First-principles data

## trigonal Ga5AlAs6 (P3m1), Ga_As (q = 0) (site 2 of 6), 36 atoms/cell
DFT-PBE results
average outward movement of the atoms coordinating the defect site: 0.004 Å
maximum displacement of a host atom from its unrelaxed position: 0.092 Å

## MgZnO2 (Cmmm)
PW91 results
volume per atom: 12.9 Å^3/atom

## orthorhombic HfTa2C3 (Immm), V_C (q = 0) (site 1 of 2), 30 atoms/cell
DFT (LDA) results
average outward movement of the atoms coordinating the defect site: 0.085 Å
maximum displacement of a host atom from its unrelaxed position: 0.118 Å

## B32 LiCd, (111)-oriented surface, film thickness 11.5 Å
BLYP results
remark: doubtful: it includes the strain energy of another functional's geometry
specific surface energy: 0.75 J m⁻²